Task: estimate the DLPNO-CCSD(T)/CBS//B3LYP-D4 plus ωB97M-V/SMD solvation result for water attack on the SiN_x model cluster Si(OH)₃-NH₂ in the aqueous phase with rupture of the Si–N bond (neat H₂O, associative path, 2 added explicit H₂O) (remark: this method missed its lab check; ωB97M-V's Si-N barriers are far below those from measured etch rates).
Answer: Gibbs energy barrier at 25 °C (largest rise from the reactants or any minimum reached first) 68.1 kJ/mol and log10 of the Eyring rate per bond in s⁻¹ (25 °C, in pure water) 0.9